Computed values

With r2SCAN on r2SCAN+rVV10 geometries, we obtain for a surface Ru atom (bonded to 9 Ru, and to Si of the adsorbate; 1.2 Å below the adsorbate-free surface's top heavy atom) beside reacted SiI4 (split into ISi (on O and Ru) and 3 × I (on Ru)) on Ru(0001)-p(2×2)-O (θ = 1/4, hcp sites) (coverage 0.99 per nm²) (remark: other products may be lower) a Ru Bader charge (ground state) of -0.26 e and a final-state Bader charge of Ru, including the core-hole charge of -0.55 e.

With r2SCAN on r2SCAN+rVV10 geometries, we obtain for a surface Ru atom (bonded to H, 6 Al and 4 Ru; level with the adsorbate-free surface's top heavy atom; one of 2 alike) beside reacted PH3 (split into HP (on Ru) and 2 × H (on Ru)) on pristine RuAl(110) (coverage 1.00 per nm²) (remark: other products may be lower) a Ru Bader charge (ground state) of -1.64 e and a final-state Bader charge of Ru, including the core-hole charge of -1.50 e.